DFT results

Calculations on NiCu2Al3 (#65) with HSE06 yield a calculated bandgap of 0.0 eV.

Calculations on PtCoNi2Si2 (#99) (at the lattice parameters of PtPdNi2Si2) with HSE06 (remark: without LO-TO splitting) yield a highest Γ-point phonon frequency of 451 cm-1.

Calculations on CaPdO3 (Cmcm) with HSE06 yield a calculated Eg^dir of 2.463 eV.

With PBEsol, we obtain for CoAu2AgIn (P3m1) a formation enthalpy of 0.1 eV per atom.

Calculations on AgAlO2 (#194) (+2.25% [1-100] uniaxial strain, lateral dimensions fixed) with mBJ yield a calculated Eg^dir of 3.624 eV.

With PBEsol, we obtain for PdCu2Ga (P4/mmm) (remark: doubtful: differences from other cells or methods may come from unequal k-meshes, smearings or other settings; without LO-TO splitting) a highest Γ-point phonon frequency of 236 cm-1.

Calculations on YAuZnAl2 (#107) with r2SCAN yield a phonon-limited in-plane resistivity ρab at 300 K of 12.45 micro-ohm cm, an e-ph resistivity at 300 K (I ∥ c) of 15.90 micro-ohm cm, an electron-phonon coupling strength λ of 0.349 and an average distance an electron travels between collisions at 300 K of 10.39 nm.

Calculations on MoN (P63/mmc) with LDA yield a lowest zone-center optical phonon frequency (negative if imaginary) of 117.7 cm-1.

Calculations on TaPd2 (#71) with r2SCAN+SOC yield a DOS near EF (about ±0.2 eV) of 0.559 states/eV per atom and a ⟨vF⟩ of 5.268 10⁵ m/s.

With vdW-DF3-opt2, we obtain for Ca2Os2Ge2C (#12) a calculated bandgap of 0.0 eV.

With LDA, we obtain for In6As2PSb3 (#12) (remark: doubtful: it includes the strain energy of another functional's geometry) a formation energy referenced to the R-3m phases of In2AsSb and In2PSb of 1.010 meV per atom.

With HSE06, we obtain for HfNbTi2C4 (#65) (remark: doubtful: it includes the strain energy of another functional's geometry) a formation enthalpy of -0.9 eV per atom.

With r2SCAN, we obtain for YZn3Ni2 (#65) a formation enthalpy of -0.4 eV per atom.

Calculations on MgY2HfO6 (#148) (at the lattice parameters of MgLa2HfO6) with PBEsol yield a lowest zone-center optical phonon frequency (negative if imaginary) of 123.5 cm-1.

Calculations on Nb2MoAu2 (#139) with r2SCAN-L yield a DOS near EF (about ±0.2 eV) of 0.562 states/eV per atom.

Calculations on Ag2HfBr2Cl4 (#12) with r2SCAN+rVV10 (remark: doubtful) yield an electron effective mass of 0.98 m_e.